First-principles data

Formula	Symmetry	Theory	Remark	μ_h (∥ c, 300 K) [cm² V⁻¹ s⁻¹]	Mean μ_p within the strained plane at room temperature [cm² V⁻¹ s⁻¹]	Hole mobility μ_⊥ at room temperature (perpendicular to the strain plane) [cm² V⁻¹ s⁻¹]
tetragonal GeSiC2	#115	PBEsol on HSE06 bands + SOC	doubtful	375.4	379.7	384.0